At the AM05 level, the (0001) surface of rhombohedral Fe$_{2}$O$_{3}$ (space group R$\bar{3}$c, No. 167) (thickness t = 6.6 Å) (remark: doubtful: it includes the strain energy of another functional's geometry) shows a surface energy σ of 1.35 J/m². As measured, Fe2O3 (R-3c) has a mean surface energy of 1.357 J/m².